DFT results

calcium-ferrite-type CaGa2O4(100) [Pnma, orthorhombic], Ca termination above O / r2SCAN / surface relaxation Δz of the outer Ca atoms (relative to the slab center, outward positive) -0.24 Å
InP [F-43m], Zr migration by the interstitial mechanism, zinc-blende, charge +4 / HSE06 / 3D migration energy barrier Em 2.50 eV
AcSF [P4/nmm], Cl on S's site, in the growth that favours it most / r²SCAN with HSE06 band edges (remark: Its formation energy is below zero at every Fermi level, so either the crystal takes up this defect in bulk, or a competing phase that would limit it isn't listed) / defect formation energy of the +1 charge state for EF at the valence band edge -3.23 eV / defect formation energy of the 0 charge state for EF at the valence band edge -0.34 eV
C4H6O7Sr [P21], (10-1) surface, ending in H (out of CH) over 2 O, H, H, O, C, C (out of CH) and H / r²SCAN+rVV10 / surface relaxation Δz of the outer H atoms (relative to the slab center, outward positive) 0.37 Å
GdB6 [Pm-3m], (110) surface, ending in half a plane of GdB2 over 2 B / r2SCAN / work function Φ 3.8 eV [measured: GdB6 (Pm-3m): work function 2.78 eV (thermionic)]
ordered ferroelectric HfZrO4, zinc interstitial migration, +2 charge state / HSE06 (remark: this method missed its lab check) / migration barrier along [1 0 0] 1.62 eV
polar orthorhombic HfO2 [Pca21, orthorhombic], nearest-neighbor Al_Hf–Ta_Hf pair / HSE06 / (2-/-) level relative to the valence band maximum 5.34 eV / (2-/-) level's depth below the conduction band minimum 0.75 eV
rock-salt GdTe / r²SCAN+rVV10 / DOS at EF with SOC 0.62 per eV per atom
Zn2Sn2Sb3P(001) [C2, monoclinic], a half layer of Sb termination above Zn / r²SCAN+rVV10 / average surface energy 0.66 J m-2 / mean direction-averaged surface stress (tensile positive) 1.2 N/m
PbCl2-type CaF2(011), F termination above F and Ca, from the bulk band edges / r2SCAN / electron affinity 0.0 eV
monoclinic Ba2MgSi2O7, N_O, 4e (0, 0.33, 0.25) / HSE06 / (0/+) level relative to the valence band maximum 0.80 eV / (0/+) level's depth below the conduction band minimum 5.45 eV / (-/0) level relative to the valence band maximum 2.29 eV / (-/0) level's depth below the conduction band minimum 3.96 eV
CaIn2O4 [Fd-3m, cubic], La_Ca, under the most favorable growth conditions for the defect / r²SCAN with HSE06 band edges (remark: further charges may be stable) / defect formation energy of the +1 charge state for EF at the valence band edge -2.66 eV / defect formation energy of the 0 charge state for EF at the valence band edge 0.85 eV